Simulation summary

diamond cubic Si in Fd-3m, Zn on Si's site next to interstitial H, charge 0, spin 1/2, about C1 symmetry, nucleus: Si with 3 Si at 2.32 to 2.35 Å and 1 Zn at 2.39 Å, with the most spin by r2SCAN on HSE06 geometries (remark: probably depends on the cell's size) → N↑ − N↓ in the atom's Voronoi cell 0.138 electrons